First-principles data

1. As1 La1 O8 Sc1 V1 [I4̄m2, #119]: TPSS formation enthalpy -2.6 eV atom⁻¹
2. Bi2 Sn1 Zn1 [I4̄2d, #122]: PET-OMat-S (machine-learned potential) elastic stiffness c44 20.93 GPa, Poisson's ratio νH in the Hill approximation 0.317, polycrystalline longitudinal elastic wave velocity vl 2.801 km/s, polycrystalline transverse sound velocity 1.451 km/s, elastic Debye temperature θD 146.0 K
3. NiTeO4 [P21/c], N substituting for O (next to 2 Ni and 1 Te), 1 in 24: r²SCAN+rVV10 calculated largest spacing between adjacent energy levels near the Fermi level 0.854 eV, calculated electronic gap between occupied and empty levels 0.854 eV
4. SnZrNb2S8 [P3m1], neutral S vacancy (site 3 of 8), 48-atom cell: DFT-LDA electronic density of states near the Fermi level (within about 0.4 eV) 0.459 states/eV per atom
5. Ga2 S2 Te1 [I4₁md, #109], point defect Ti_Ga, 1/12 substitution: HSE06 hybrid DFT calculated largest spacing between adjacent energy levels near the Fermi level 1.776 eV, calculated electronic gap between occupied and empty levels 1.776 eV, net magnetic moment of the simulation cell (spin only) 1 μB, highest spin magnetic moment among all atomic sites 0.846 μB
6. Bi4 Ni1(101) surface [P4/nbm, #125], 9.0 Å thick film: r2SCAN meta-GGA calculated band gap Eg 0.0 eV
7. Hf3 S4 Te2 [P3̄m1, #164], point defect Hᵢ⁰, 36-atom simulation cell: rVV10 electronic density of states near the Fermi level (within about 0.4 eV) 0.275 states/eV per atom
8. Pt2 Sn3 [R3̄c, #167], point defect Bi_Sn, 1/18 substitution: r2SCAN meta-GGA energy of substitution 0.4 eV
9. N3 Nb1 Ta2 [P6₃/mmc, #194], point defect Oᵢ⁰, 48-atom simulation cell: r2SCAN meta-GGA maximum host-atom displacement Δr_max 0.735 Å
10. stannite-type Cu₂HgSnSe₄: PBE0 calculated largest spacing between adjacent energy levels near the Fermi level 0.956 eV, calculated electronic gap between occupied and empty levels 0.956 eV; vs measured: band gap 0.17 eV (tetragonal)
11. Ba1 Si2 [P4₃32, #212], point defect Baᵢ⁰, 24-atom simulation cell, Si-rich chemical potentials: SG4 ΔEf 4.7 eV
12. Cl1 Cu1 Se1 Te1 [P2₁/c, #14], sheet, 2L: HSE06+D3 cleavage energy Ecl 0.3 J m-2